* Cu2CdPbS2Se2 in C2, +3.6% shear strain between [010] and [100]: DFT (r2SCAN) density of states N(E) averaged over approximately EF ± 0.2 eV 0.225 states/eV per atom, E_strain 2.596 meV per atom, shear stress component 0.970 GPa
* Sr3AsFBr2 in P4/mmm: DFT-PBEsol electron effective mass 0.38 m0
* BeZn3S4 in P3m1: MGGAC hole conductivity effective mass (directional harmonic mean) 0.586 m0
* CaMgTe2 in R-3m, -3.6% biaxial strain in the (0001) plane: DFT (r2SCAN) cell length a 4.199 Å, cell parameter along the c axis 21.96 Å, mass density 4.748 g cm⁻³, mean nearest-neighbour (NN) spacing 2.994 Å, minimum first-shell coordination distance d_min of Te 2.949 Å, maximum first-shell bond length around tellurium 3.131 Å
* Be2Hg2STe3 in Pmm2, -1% biaxial strain in the (001) plane: hybrid DFT (HSE06) computed band gap 0.92 eV
* GaO in Immm, at 4 GPa: DFT (r2SCAN) maximum first-shell bond length around oxygen 2.068 Å, volume change -3.532 %
* In4Al2P3Sb3 in P3m1: hybrid DFT (HSE06) (remark: doubtful: it includes the strain energy of another functional's geometry) formation enthalpy -0.28 eV/atom
* Au2In2Se3S in Pm: PET-MAD-S 1.6+D3(BJ) (machine-learned potential) formation enthalpy -0.45 eV/atom
* Ni2CuAl in Pmmm: MS-B86bl density of states N(E) averaged over approximately EF ± 0.2 eV 0.335 states/eV per atom, average band velocity magnitude at EF 5.507 10⁵ m/s
* Sn2CSi5 in P-42m: hybrid DFT (HSE06) θD from elastic constants 441.3 K
* Ta2GaGe in R3m: PET-OMAD-S (machine-learned potential) softest optical mode frequency at q = 0 (negative if unstable) 62.98 1/cm
* AgCuBr6 in R-3: DFT (r2SCAN) softest optical mode frequency at q = 0 (negative if unstable) 25.14 1/cm
* GaZrN2 in C2/m: DFT-PBEsol density of states N(E) averaged over approximately EF ± 0.4 eV 0.246 states/eV per atom
* FrNiH in Cmcm: DFT (r2SCAN) formation enthalpy 0.11 eV/atom
* CoAuSn4 in P4/mmm: DFT (r2SCAN) (remark: without LO-TO splitting) highest Γ-point phonon frequency 172 1/cm
* chalcopyrite silver indium disulfide in I-42d: AM05 computed minimum direct band gap 0.394 eV; vs observed: band gap = 1.9 eV (chalcopyrite, 298 K, low-temperature form)
* Sr2Bi2Se7 in Imma: DFT-PBEsol (remark: without LO-TO splitting) highest Γ-point phonon frequency 188 1/cm
* Be3ZnS3Se in P3m1: SevenNet-0+D3(BJ) (machine-learned potential) softest optical mode frequency at q = 0 (negative if unstable) 70.61 1/cm
* CaSiF6 in R-3: AFQMC cohesive energy Ec 5.228 eV/atom
* CuAlSO in P2/m: DFT (r2SCAN) (remark: doubtful: the cell and its end members may not have kept one structure) mixing energy relative to CuAlO2 and CuAlS2 in the R-3m structure 258.1 meV per atom
* Ca2BiSbO6 in R3: DFT-PBEsol electron effective mass 0.70 m0
* Pt3Au6ZnHg2 in Cmm2, +1% biaxial strain in the (100) plane: DFT (r2SCAN) density of states N(E) averaged over approximately EF ± 0.4 eV 0.303 states/eV per atom, E_strain 0.890 meV per atom, mean in-plane normal stress in the tension-positive convention 0.878 GPa
* BaSr3Zn2 in P4mm, +2% uniaxial strain along [001]: DFT (r2SCAN) softest optical mode frequency at q = 0 (negative if unstable) 28.01 1/cm
* VTi2Se6 in R-3: rVV10 B0 41 GPa